0.25 ML O(fcc)/Ir(111)-(2×2), Cl atom (bonded to Ir of the surface) of reacted MoCl5 (split into Cl4Mo (on Ir and O) and Cl (on Ir)), areal coverage of 0.98 per square nanometer by r²SCAN+rVV10 (remark: other products may be lower) -> bond length Cl-Ir (to the surface) 2.29 Å, height above the adsorbate-free surface's top heavy atom 1.1 Å